Formula & Symmetry & System & Functional & Electrical resistivity at 300 K [uOhm cm] & observed \\
\hline
orthorhombic N3 O1 Zr4 & #65 & - & r²SCAN & 29.3 & - \\
Mo2AsP & Imm2 & - & r²SCAN & 34.4 & - \\
delta-hafnium nitride & - & +5.4% shear deformation between [110] and [001] & r²SCAN & 15.6 & unstrained HfN (cubic, Fm-3m): resistivity 33 μΩ cm (298 K) \\
TiRhPtIn & I-4m2 & - & GGA-PBEsol & 28.9 & - \\